Crystal & System & Functional & Remark & Shortest bond length O-Si [Å] & Longest bond length O-Si [Å] & Bond length O-Al (to the adsorbate) [Å] \\
\hline
am-SiO$_2$ with a surface OH concentration of 4.1 per nm² & surface O atom (bonded to 2 Si, and to Al of the adsorbate; 1.0 Å below the adsorbate-free surface's top heavy atom) beside reacted AlHMe2 (split into C2H6Al (on O) and H (on Si)), at a coverage of 0.69/nm² & r2SCAN+rVV10 & one small patch, and a learned potential made the glass; the surface is metastable, as it has a lower form; other products may be lower & 1.68 & 1.70 & 2.09 \\